Computed values

Within ωB97M-V//r2SCAN+rVV10, the etch step *Zn + *OH + HF(g) → *Zn-F + H2O(g) (HF turning OH into H2O) on hydroxylated wurtzite ZnO(0001), with 5.6 bridging OH per nm² (surface unit cell of 1.08 nm²) (remark: not checked against measurements; the polar slab has an unscreened field; the product is barely a minimum) is found to have a reaction energy (from the separated reactants to the adsorbed products, before desorption) of -1.18 eV and a desorption energy of the gaseous product of 0.77 eV.
Within r2SCAN + Landauer transport, bcc-Mo(110)/O/bcc-Mo(110) with an interfacial O areal density of 55.2 nm⁻² (bottom layer named first, in-plane close-packed directions parallel) (remark: this method missed its lab check on sharp joins of pure metals; an idealized interface; a lower structure may exist) is found to have a specific resistance of 16.9 fΩ m², a mean electron reflection probability of 95.1 % and a Landauer conductance per area of 0.05640 ×10¹⁵ S/m².
The reaction HCl(g) → Cl(surface) + 1/2 H2(g) on Cl-covered Al(110) at a coverage of 1.1 Cl atoms/nm², starting from the clean surface (surface unit cell of 0.90 nm²) was studied in RPBE//r2SCAN+rVV10 (remark: r2SCAN+rVV10 missed its lab check), where its mean reaction energy (from zero up to this coverage) equals -1.27 eV.
aqueous-phase rupture of the Si–O linkage in Si(OSiH₃)(OH)₂-OSiH₃, a cluster mimicking SiO₂, by HF₂⁻ in the presence of NH₄⁺ (3 additional explicit water molecules, 1 M preassociated etchant, associative pathway) was studied in LC-ωPBE-D3(BJ)/SMD//B3LYP-D4 (remark: this method missed its lab check; in ωB97M-V/SMD it lies below a neighboring minimum, so is no barrier from that side), where its Gibbs energy of the second transition state relative to the separated reactants (H transfer, 25 °C) equals 40.6 kJ/mol and its Gibbs energy of the third transition state relative to the separated reactants (Si-O breaks, 25 °C) equals 43.3 kJ/mol.
The reaction Hf(NEtMe)4 → C12H31HfN4* + H* (by C-H scission; Hf(NEtMe)4 = tetrakis(ethylmethylamido)hafnium) at a full inhibitor layer of trimethoxy(propyl)silane (bound by Si(nPr)(OMe)3 → SiC5H13O2* + CH2O* + ½ H2; 2.0 per nm²) on W(110) (clean surface) (1.48 nm² surface unit cell, gas-phase pressure of 10 Pa) was studied in transition-state theory on r2SCAN+rVV10 (remark: not checked against measurements; an unconfirmed saddle; the inhibitors move aside, over an unknown barrier; with estimated vibrations), where its Arrhenius activation energy of the reaction from the adsorbed state (250 °C) equals 1.40 eV, its log10 of the prefactor of the reaction from the adsorbed state in s⁻¹ (250 °C) equals 9.4, its log10 of the rate constant of the reaction from the adsorbed state in s⁻¹ (250 °C) equals -4.1 and its log10 of the reaction probability per collision (250 °C) equals -16.1.
Within r2SCAN, a single H2O inserted as an intact molecule or an OH pair into a low-density (5.24 g/cm³) a-InGaZnO₄ model (at a site beside a void where it rests at charge 0 as two hydroxyls, with O bonded to In at 2.06 Å, In at 2.09 Å, and O bonded to Zn at 2.02 Å, In at 2.33 Å, In at 2.38 Å, Fermi level at the conduction band minimum, against water vapour) (remark: a learned potential made the glass; not checked against measurements, and a related check on crystals missed; without dispersion; one site in one model) is found to have a formation energy (charge 0) of -0.97 eV.
Within transition-state theory on rev-vdW-DF2//r2SCAN+rVV10, the reaction O-[C6H11]* + MoO2Cl2 → O-MoO2Cl* + [C6H11]Cl at a full inhibitor layer of 3-hexyne (bound by hexyne + H* → C6H11*; 2.7 per nm²), less one molecule per cell, on native oxide of molybdenum, modeled as amorphous MoO₃ with 4.1 OH per nm² (1.46 nm² surface unit cell, gas-phase pressure of 10 Pa) (remark: not checked against measurements; an unconfirmed saddle; one patch of a glass that a learned potential made; with estimated vibrations) is found to have a log10 of the net rate per site in s⁻¹, ignoring competing reactions (250 °C) of -15.8, a log10 of the net rate per site in s⁻¹, ignoring competing reactions (400 °C) of -12.5 and a log10 of the net rate per site in s⁻¹, ignoring competing reactions (550 °C) of -10.4.
A C atom occupying a Se lattice site (CSe) in 2H-MoSe₂ was studied in r2SCAN+rVV10, where its unpaired electrons (charge 0) equals 0.0, its unpaired electrons (charge -1) equals 1 and its local moment on the C atom (charge -1, in its PAW sphere) equals 0.20 μB.
O-vacancy defect near the interface of an amorphous SiO₂ film on amorphous InGaZnO₄ (model #2) (1.2 Å into the amorphous InGaZnO4 from interface 1, total charge +2, reaction: H in the O vacancy + H on a nearby anion → the vacancy + H2) was studied in r2SCAN + harmonic transition-state theory (remark: one path at one site in one model; only H's modes are counted; no tunnelling; not checked against measurements), where its kinetic isotope effect on the reverse rate, hydrogen over deuterium (at 125 °C) equals 2.1 and its kinetic isotope effect on the reverse rate, hydrogen over deuterium (at 400 °C) equals 1.9.
Within HSE06-D3(BJ)//r2SCAN+rVV10, the reaction SiCl3CH3(g) → SiCl2CH3* + Cl* (dissociative adsorption; SiCl2CH3 goes to the C atom and Cl to the Si atom) at an atom of a step's edge and the lower terrace's nearest (bare C and bare Si) on otherwise H-terminated 4H-SiC(0001) with bilayer steps (surface cell area 2.62 nm²) (remark: r2SCAN+rVV10 missed its lab check on barriers) is found to have an activation barrier (from the adsorbed state) of 0.09 eV, a transition-state energy (relative to the separated reactants) of -0.78 eV, a reverse barrier of 2.01 eV and an overall barrier (largest rise from any state to a later one) of 0.09 eV.
Within optB88-vdW//r2SCAN+rVV10, the reaction [C4H10O2Si]H* + MoCl5 → [C4H10O2Si]MoCl4* + HCl at a full inhibitor layer of butyltrihydroxysilane (bound by Si(nBu)(OH)3 + H* → SiC4H11O2* + H2O; 2.8 per nm²), less one molecule per cell, on a-SiO₂ with an OH site density of 4.1 sites/nm² (1.45 nm² surface unit cell) (remark: not checked against measurements; an unconfirmed saddle; one patch of a glass that a learned potential made; the slab has a lower form) is found to have a transition-state energy (relative to the separated reactants) of -0.40 eV and an activation barrier (from the adsorbed state) of 1.14 eV.
Within PBEsol, the crystal surface cut parallel to the (3 1̄ 1) plane of RuAl (Pm3̄m) (unreconstructed, vicinal to Al-ended (100), second lowest-energy edge termination in PBEsol at midway chemical potentials, whose least coordinated atom is Al with 4 neighbours, with 1 more Al atom per period than the crystal and its terraces would have) (remark: not checked against measurements) is found to have a surface energy (chemical potentials midway between the pure elements' limits) of 2.28 J/m2.
Ta at an interstitial site (Taᵢ) in wurtzite GaN (at the lowest point of the migration energy curve) was studied in r2SCAN (remark: a rival form or path lies close; the supercell may bias an open shell's anisotropy; not checked against measurements), where its lowest principal value of the elastic dipole (positive if it expands the crystal) (charge +2, Fermi level at the valence band top) equals 23.3 eV, its middle principal value of the elastic dipole (positive if it expands the crystal) (charge +2, Fermi level at the valence band top) equals 29.5 eV and its highest principal value of the elastic dipole (positive if it expands the crystal) (charge +2, Fermi level at the valence band top) equals 32.0 eV.
CCHC(C)CHO on Ru(101̄1) was studied in rev-vdW-DF2 (remark: this method missed its lab check), where its formation energy (against CH4(g), H2O(g) and H2(g)) equals 4.58 eV.
the aqueous reaction H2O + Si(OH)3(OP(O)(OH)2) → H3PO4 + Si(OH)4 (undissociated molecules at 1 mol/L in pure water, no explicit solvent) was studied in ωB97M-V/C-PCM//B3LYP-D4 (remark: checked against only a few measurements), where its Gibbs energy of reaction at 25 °C equals -5.6 kJ/mol.
Within r2SCAN, a Zn atom (bonded to 4 O at 1.89 to 2.12 Å) in amorphous indium gallium zinc oxide with an atomic ratio of In:Ga:Zn = 1:3:6 (pristine, quenched model 3) (remark: such values missed their lab check; a learned potential made the glass) is found to have a quadrupole coupling C_Q of ⁶⁷Zn of 25.3 MHz and a field-gradient asymmetry η of 0.71.
decomposition of adsorbed Al(CH₃)Cl₂ to adsorbed AlCl₂ and adsorbed CH₃ on Al/Co-terminated CoAl(110) was studied in r2SCAN+rVV10//rev-vdW-DF2 (remark: the same calculation in rev-vdW-DF2 missed its lab check; the slab's lower magnetic state isn't used), where its activation barrier from the adsorbed reactant equals 0.30 eV and its energy of the transition state relative to the gas-phase reactant equals -1.59 eV.
InGaZnO₄ (R3m) containing 3.1×10²¹ cm⁻³ of Sb_Zn defects (25% of Zn sites) (crystal with Ga and Zn in separate layers, periodic array of neutral dopants, at the undoped r2SCAN lattice, site symmetry m) was studied in r2SCAN (remark: not checked against measurements), where its mean nearest-neighbor distance of Sb equals 2.133 Å, its shortest nearest-neighbor distance of Sb equals 2.072 Å, its longest nearest-neighbor distance of Sb equals 2.159 Å, its displacement of Sb from the lattice site equals 0.32 Å, its mean nearest-neighbor distance of the replaced atom in the undoped host equals 1.987 Å and its mean linear lattice strain if the cell were freed equals 1.391 %.
Within PBE0-D3(BJ)//ωB97X-D3(BJ), gaseous CH2(SiCl3)2 (name: bis(trichlorosilyl)methane) (remark: this method's mean absolute error is over its lab check's limit) is found to have an adiabatic electron affinity of 0.77 eV.
Within ωB97M-V//ωB97X-D3(BJ), the gas-phase dissociation MoCl4(NMe2)⁻ → MoCl4⁻ + NMe2 (remark: not checked against measurements; far from the other functionals) is found to have a dissociation energy at 0 K of 2.47 eV.
adsorbed SiH₂ on a bare monoclinic ZrO₂ (1̄11) surface (molecular adsorption, coverage 0.75 nm⁻²) was studied in r2SCAN+rVV10 (remark: a bond of the surface opens), where its shortest bond from adsorbate H to surface Zr equals 2.25 Å, its shortest bond from adsorbate Si to surface O equals 1.62 Å and its largest change in Si-H bond length on adsorption equals -0.046 Å.
Within dielectric-dependent range-separated hybrid r2SCAN, free-standing monolayer BiOCl (remark: such values missed their lab check) is found to have a valence band maximum relative to the vacuum level of -8.81 eV.
A surface Hf atom (bonded to 6 O, and to O of the adsorbate; 1.6 Å below the adsorbate-free surface's top heavy atom; one of 2 alike) beside the adsorbed product of the step O-H* + Hf(OMe)4 → O-Hf(OMe)3* + MeOH on HfO₂(1̄11) (monoclinic, hydroxylated, 2.3 terminal OH nm⁻² + 2.3 bridging OH nm⁻²) (coverage 0.76 × 10¹⁴ cm⁻²) was studied in PBEsol ΔSCF on r2SCAN+rVV10 geometries (remark: its lab check passed, but had no case like this; the product may have lower forms; less sure for a transition metal in a compound), where its core-level Hf 4f7/2 binding-energy shift (relative to the substrate's own line) equals 0.15 eV.
The reaction O-H* + AlMe2(OiPr) → O-AlMe(OiPr)* + CH4 (AlMe2(OiPr) = isopropoxodimethylaluminium) at a full inhibitor layer of (dimethylamino)trimethylsilane (bound by SiMe3(NMe2) + H* → SiC3H9* + C2H7N; 2.7 per nm²) on a-Al₂O₃ with an OH site density of 7.2 sites/nm² (1.11 nm² surface unit cell) was studied in HSE06-D3(BJ)//r2SCAN+rVV10 (remark: not checked against measurements; one patch of a glass that a learned potential made; the slab has a lower form), where its transition-state energy (relative to the separated reactants) equals 0.04 eV, its activation barrier (from the adsorbed state) equals 1.33 eV, its shift of the transition-state energy by the inhibitor (inhibited less uninhibited surface, each at its best site) equals 1.92 eV, its reaction energy (from the separated reactants to the adsorbed products) equals -2.19 eV and its reaction energy (from the separated reactants to the separated products) equals -2.05 eV.